First-principles data

Compound & Method & Remark & Acid ionization constant (pK_a) at 25 °C \\
\hline
ionization equilibrium [AuCl₂(H₂O)₂]⁺ ⇌ H⁺ + [AuCl₂(OH)(H₂O)] in aqueous media & ωB97M-V/SMD//B3LYP-D4 with 12 explicit outer waters plus a DLPNO-CCSD(T) correction found without them & the same calculation in ωB97M-V/SMD missed its lab check; the method's mean absolute error on like measurements is 1.9 log units & -0.1 \\
ionization equilibrium [NiCl(H₂O)₅]⁺ ⇌ H⁺ + [NiCl(OH)(H₂O)₄] in aqueous media & PBE0-D3(BJ)/SMD//B3LYP-D4 with 12 explicit outer waters & the same calculation in ωB97M-V/SMD missed its lab check; the method's mean absolute error on like measurements is 2.2 log units & 6.4 \\